Calculated properties

Task: estimate the DFT-r2SCAN result for Co₄MgB₄ (P4₂/nmc, #137).
Answer: occupation n_3d per Co atom 7.9, band center ε_3d − EF of occupied Co states -2.48 eV, occupation n_2p per B atom 2.7 and band center ε_2p − EF of occupied B states -5.00 eV

Task: estimate the DFT-r2SCAN result for Zn₂Pd₃Ba (P6/mmm, #191).
Answer: volume-specific absorption cross-section σ_abs/V of a small sphere in H₂O (400–700 nm) 20 μm²/μm³ and volume-specific absorption cross-section σ_abs/V of a small sphere in H₂O (700–1350 nm) 5.0 μm²/μm³

Q: What does DFT-r2SCAN give for Ru₁₉Er₅P₁₂ (P-62m, #189)?
A: The DOS at EF is 0.41 per eV per atom.

Task: estimate the r2SCAN+rVV10 result for SiSe₂F₅ (C2/m, #12).
Answer: DOS at EF 0.11 per eV per atom

Q: What does DFT-r2SCAN give for AgBaGe (Pmma, #51)?
A: The partial DOS of Ba 5d states at EF per eV and Ba atom is 0.35, the partial DOS of Ag 4d states at EF per eV and Ag atom is 0.024, the partial DOS of Ge 4s states at EF per eV and Ge atom is 0.027 and the partial DOS of Ge 4p states at EF per eV and Ge atom is 0.28.

Q: What does DFT-r2SCAN give for GaTaNi₂ (P6₃/mmc, #194)?
A: The color coordinate L* is 78, the CIELAB a* (+ red, − green) is -6, the CIE 1976 b* coordinate is 0.00 and the C* (CIELAB color) is 6.

Task: estimate the r2SCAN+U result for Cu₃AgK₄F₁₂ (I4/mmm, #139).
Answer: magnetic moment 0.00 μ_B/atom

Q: What does DFT-HSE06 give for SnCaSe₂ (P4/mmm, #123)?
A: The computed E_gap is 0.00 eV.

Q: What does r2SCAN+rVV10 give for NbZrSe₄ (C2/m, #12)?
A: The magnitude of the Nb quadrupole coupling constant is 46.3 MHz and the frequency of the uppermost Nb NQR line is 7.61 MHz.

Task: estimate the DFT-r2SCAN result for PtVNb₆ (Pm-3, #200).
Answer: mean V spin moment together with the spin it induces in its surroundings 1.55 μB

Task: estimate the DFT-r2SCAN result for YZrRu2 (P4/mmm).
Answer: partial DOS of Y 4d states at EF per eV and Y atom 0.26, partial DOS of Zr 4d states at EF per eV and Zr atom 0.24 and partial DOS of Ru 4d states at EF per eV and Ru atom 0.31

Task: estimate the r2SCAN+rVV10 shifted to the HSE06 gap result for BiSbS₃ (Pnma, #62).
Answer: static index of refraction (electronic only) 3.28, ε∞ 10.7, n(589 nm) 4.02, long-wavelength refractive-index anisotropy 0.297, Δn(589 nm) 0.429 and direct absorption edge (α = 1 μm⁻¹) 2.06 eV

Task: estimate the r2SCAN + spin-orbit coupling result for KGe₃TaO₉ (P-6c2, #188).
Answer: hole-band spin splitting 0.00 meV and CB spin splitting 0.00 meV

Q: What does DFT-r2SCAN give for AlNi₂La (P6₃/mmc, #194)?
A: The average Bader volume of La is 23.1 Å^3, the average Bader volume of Ni is 19.9 Å^3 and the average Bader volume of Al is 10.9 Å^3.

Q: What does DFT-r2SCAN give for Zr3WN6 (Cmc21)?
A: The elastic constant C44 is 51.1 GPa, the elastic constant C55 is 61.0 GPa and the elastic constant C66 is 61.5 GPa.

Q: What does DFT-r2SCAN give for Al₇Zn₃Ag₂ (P2/m, #10)?
A: The real permittivity ε′ at 633 nm is -39 and the imaginary part of the dielectric function at 633 nm is 33.

Q: What does DFT-r2SCAN give for Sr₃H₅Cl (Cmcm, #63)?
A: The volume is 17.0 A^3/atom.

Q: What does r2SCAN+rVV10 give for NbTe2 (P63/mmc)?
A: The real permittivity ε′ at 633 nm is 14 and the imaginary part of the dielectric function at 633 nm is 7.4.

Task: estimate the r2SCAN+U result for VMgBaF₆ (P-31c, #163).
Answer: spontaneous magnetization 0.25 T

Q: What does DFT-r2SCAN give for Al₃Cu₂Zr₂ (Cmcm, #63)?
A: The ΔEf is -0.41 eV per atom.

Q: What does DFT-HSE06 give for MnKRbSe₂S (C2/m, #12)?
A: The computed E_gap is 0.84 eV.

Q: What does r2SCAN+rVV10 give for LaSr₂KTe₄ (P2/m, #10)?
A: The me* along b is 0.33 mₑ, the effective mass of electrons in the [101] direction is 0.34 mₑ and the effective mass of electrons in the [10−1] direction is 4.1 mₑ.

Q: What does DFT-r2SCAN give for AlCu (Pmma, #51)?
A: The magnitude of the Al quadrupole coupling constant is 1.47 MHz and the frequency of the uppermost Al NQR line is 0.409 MHz.

Q: What does r2SCAN shifted to the HSE06 gap give for NpRb₂F₇ (C2/c, #15)?
A: The direct absorption edge (α = 1 μm⁻¹) is 3.39 eV, the computed absorption onset relative to the band gap is 0.07 eV, the direct absorption edge (α = 10 μm⁻¹) is 5.27 eV, the direct absorption coefficient at 589 nm is 0.00 per μm and the theoretical maximum power conversion efficiency of a 0.5 μm thick solar cell from direct absorption is 1.0 %.

Q: What does r2SCAN+rVV10 give for Rb4CaBr6 (R-3c)?
A: The magnitude of the Br quadrupole coupling constant is 30.9 MHz and the frequency of the uppermost Br NQR line is 16.4 MHz.

Q: What does r2SCAN+rVV10 give for In₃RbBr₄ (Cmmm, #65)?
A: The main component Vzz of the EFG tensor at Rb is 0.36 ×10²¹ V/m², the asymmetry parameter η of the Rb EFG tensor is 0.75, the magnitude of the Rb quadrupole coupling constant is 1.15 MHz and the frequency of the uppermost Rb NQR line is 0.628 MHz.

Q: What does DFT-r2SCAN give for IrFeSc₄ (C2/c, #15)?
A: The largest sphere-integrated spin magnetic moment is 2.04 μB.

Q: What does DFT-r2SCAN give for Am2CrGa6 (Fm-3m)?
A: The plasma frequency is 2.54 eV, the RMS Fermi velocity is 3.48 ×10⁵ m/s, the ρλ is 29.5 ×10⁻¹⁶ Ω m² and the transport spin polarization is -33 %.

Task: estimate the DFT-r2SCAN result for MgV6P4 (P-6m2).
Answer: μ_Mg 0.06 μB

Q: What does DFT-r2SCAN give for Ni₂YSi₃ (I4/mmm, #139)?
A: The optical reflectivity R at 450 nm is 43 %, the optical reflectivity R at 550 nm is 40 %, the optical reflectivity R at 633 nm is 49 % and the optical reflectivity R at 650 nm is 50 %.

Task: estimate the DFT-r2SCAN result for Sn₂Ni₉Ge (P4/mmm, #123).
Answer: worst-axis resistivity scaling figure of merit ρ0 × λ 40.9 ×10⁻¹⁶ Ω m² and transport spin polarization 14 %

Q: What does r2SCAN+rVV10 shifted to the HSE06 gap give for HfPuBr₆ (C2/m, #12)?
A: The direct absorption edge (α = 10 μm⁻¹) is 0.35 eV, the direct absorption coefficient at 589 nm is 1.2 per μm and the theoretical maximum power conversion efficiency of a 0.5 μm thick solar cell from direct absorption is 5.5 %.